Computed values

- Pb3Si5C4 [P3m1]: LDA near-Fermi-level density of states (DOS, window half-width ≈ 0.4 eV) 0.201 states/eV per atom
- Ba<sub>3</sub>Au<sub>2</sub> [No. 148], +2% biaxial strain parallel to (0001): LDA near-Fermi-level density of states (DOS, window half-width ≈ 0.4 eV) 0.838 states/eV per atom